Simulation summary

Within DFT-HSE06, Li4Ga4S4Te3Se (P1) is found to have a formation energy from the elements of -0.97 eV atom⁻¹. Vanadium substituting for Sc in wolframite-type ScNbO4 (P2/c) (1 in 4) was studied in DFT-PBEsol, where its calculated energy gap between occupied and unoccupied states equals 0.089 eV. Within PET-OMAD-S (machine-learned potential), Nb substituting for Si in C40 CrSi2 (P6222) (1 in 18) is found to have an energy of substitution of 1.68 eV. A neutral vacancy on the Al sublattice (site 3 of 3) in CaCu6Al6 (C2/m) (26-atom cell) was studied in DFT-r2SCAN, where its electronic DOS in a window of about ±0.4 eV centered on the Fermi energy equals 0.330 states/eV per atom. Within PET-OMat-S (machine-learned potential), a (100)-oriented Ga4NPAs2 surface (I-42m) (10.6 Å film) is found to have a surface formation energy of 0.99 J m-2. Within PET-MAD-S 1.6 (machine-learned potential), Br substituting for Se (site 1 of 2) in Y8Ge3TeSe4 (R-3m) (1 in 8) is found to have an energy of substitution of 1.67 eV. Ta2Mo2S5Se3 (P3m1) was studied in DFT (LDA), where its electronic DOS in a window of about ±0.4 eV centered on the Fermi energy equals 0.371 states/eV per atom. Within HSE12s, a (001)-oriented Ca2NH surface (Fd-3m) (12.5 Å film) is found to have a calculated bandgap energy of 2.23 eV. Y2Sc2Cu4O4TeSe3 (I4mm) was studied in SevenNet-0 (machine-learned potential), where its GH equals 18.50 GPa, its E_Hill equals 51.39 GPa, its highest zone-center phonon frequency of the computed cell equals 535.6 cm^-1, its YScCu2O2Se2–YScCu2O2Te2 mixing energy (P4mm endmembers as reference) equals 5.059 meV/atom and its ν_VRH equals 0.389. Within HISS, a (001)-oriented InSn surface (Pmmn) (20.1 Å film) (remark: doubtful: it includes the strain energy of another functional's geometry) is found to have a surface formation energy of 0.28 J m-2. Sr substituting for Cs in Cs2Ge3Te5 (C2/m) (1 in 6) was studied in DFT-r2SCAN, where its lattice parameter along the a axis equals 16.93 Å, its b-axis lattice constant equals 4.535 Å, its c equals 11.24 Å, its average distance from the dopant site to its 11 nearest neighbors equals 3.917 Å and its volumetric strain based on volume per atom equals -2.914 %. Rb2TeCl4I2 (I4/m) was studied in LAK (remark: doubtful: it includes the strain energy of another functional's geometry), where its formation energy from the elements equals -1.37 eV atom⁻¹.